Calculated properties

T-TaYO4 in I41/a, (114) surface by DFT (r2SCAN) -> surface formation energy 1.17 J m⁻²
Zr3O3N2 in P-1, (1-10) surface by DFT (r2SCAN) -> surface formation energy 1.21 J m⁻²